Calculations on tetragonal Ba2AuInO4 [P4/mmm] with r2SCAN yield a formation energy per atom of -2.07 eV/atom. Calculations on tetragonal AgHg2BSe4 [I-4] with HSE06 yield a formation energy per atom of -0.22 eV/atom. With r2SCAN+rVV10, we obtain for CaHg2Se3 [Imm2] a formation energy per atom of -0.79 eV/atom. Calculations on gray arsenic [R-3m] with r2SCAN+D4 yield a formation energy per atom of 0.00 eV/atom. When As (yellow) is measured, the formation enthalpy is 14.6 kJ/mol (298 K).